Computed values

defect complex of an oxygen vacancy and an added fluorine atom near the a-Al2O3/a-InGaZnO4 heterointerface (6.6 Å into the amorphous InGaZnO4 from interface 2) was studied in r²SCAN (remark: one site in one model; a lower structure may be missing; not checked against measurements), where its Eb (positive if bound) vs. interstitial F 6.3 Å into amorphous InGaZnO4, EF at the valence band maximum of amorphous InGaZnO4 equals 0.53 eV and its EB, positive when bound, relative to interstitial F 6.3 Å deep in amorphous InGaZnO4, EF at the centre of the amorphous InGaZnO4 gap equals 1.31 eV.